Calculated properties

We ran GGA-PBEsol on interstitial N at the Σ3 (111)[1-10] symmetric tilt grain boundary in CsCl-type IrAl (one solute atom per 0.62 nm²) (remark: not checked against measurements) and found that its segregation energy at the most stable site, relative to an interstitial site in bulk IrAl (negative = favourable) is -2.35 eV.

When H interstitial at the coincidence-site-lattice interface between IrAl(110) and Ta-terminated TaN(0001) with the WC structure (one solute atom per 1.14 nm², matched at 9:16 surface cells, rotated by 5.9°, TaN strained by -0.4% and -4.2%) is calculated with RPBE (remark: not checked against measurements; an idealized interface, with no sites tried inside the TaN), the segregation energy at the most stable site, relative to an interstitial site in bulk IrAl (negative = favourable) is -1.42 eV.